First-principles data

formula	symmetry	theory	remark	result
monoclinic ordered Cd0.5Zn1.5NCl	Pc	r²SCAN	-	cell volume per atom 18.5 Å³ per atom
rhombohedral Y2CCl	R-3m	r²SCAN	-	magnetic moment per atom 0.00 μB/atom
Cs2GeTeSe2	C2/m	r²SCAN	-	magnetic moment per atom 0.00 μB/atom
MgTiF6	Fm-3m	DD-r2SCANH	-	computed band gap 10.68 eV
KZn4AsP2	R-3m	PBEsol	-	mass density 4.52 g/cm3
LiIn3	I4/mmm	r²SCAN	-	cell volume per atom 23.0 Å³ per atom
tetragonal ordered Ga0.5Al0.5Cl2	P4/n	HSE06	-	computed direct band gap 5.20 eV
hexagonal RhPdSi	P-62m	r²SCAN	-	mass density 9.49 g/cm3; decomposition energy (negative if stable) 54 meV per atom; cohesion energy 5.44 eV atom⁻¹; electronic density of states at the Fermi level N(E_F) 0.54 per eV per atom
rhombohedral Pb3Sn(CO3)4	R3m	r²SCAN	-	cell volume per atom 13.2 Å³ per atom
La3Th	P4/nmm	r²SCAN	-	cell volume per atom 35.7 Å³ per atom
tetragonal Li4TeO5	I4/m	HSE06	-	computed band gap 4.77 eV
rhombohedral La2CuFeO6	R-3	r2SCAN+U	-	electron effective mass 1.41 m_e
orthorhombic MgSiAsP	I2_12_12_1	time-dependent LDA	-	main peak position of the TDDFT energy-loss function 16.0 eV
orthorhombic Sc2Mo3Ge4	Pnma	r²SCAN	-	magnetic moment per atom 0.00 μB/atom
cubic AlTeBr3Cl4	P2_13	r2SCAN+D4	-	formation enthalpy -1.08 eV atom⁻¹
Li2MgH4	P4122	r²SCAN	-	formation enthalpy -0.37 eV atom⁻¹
hexagonal Tc7Ge	P-6m2	r²SCAN	-	magnetic moment per atom 0.00 μB/atom
monoclinic NaLiMgGeO4	Pc	r²SCAN	-	mass density 3.30 g/cm3; decomposition energy (negative if stable) 5 meV per atom; cohesion energy 4.73 eV atom⁻¹
delafossite AgAlO2	R-3m	LDA	-	1/α at 30.4 nm (TDDFT) 13.4 nm; 1/α at 58.4 nm (TDDFT) 6.8 nm; 30.4 nm reflectivity calculated with time-dependent DFT 1.36 %; 58.4 nm reflectivity calculated with time-dependent DFT 14.3 %
VOs	Pm-3m	r²SCAN	-	cell volume per atom 13.6 Å³ per atom
rhombohedral Lu4Nb2O11	R32	r²SCAN	-	mass density 7.31 g/cm3; decomposition energy (negative if stable) 149 meV per atom; cohesion energy 7.02 eV atom⁻¹
GeCl4	P-43m	rev-vdW-DF2	-	magnetic moment per atom 0.00 μB/atom
trigonal ordered Zr1.5Ti0.5PbN	P3m1	PBEsol	-	ξ_clean 1921 nm; λ⟨ω²⟩ 371 meV²; clean-limit London penetration depth 46 nm; ω_ln 21.3 meV
orthorhombic DySCl	Pmmn	r2SCAN+D4	4f moments left out	magnetic moment per atom 0.00 μB/atom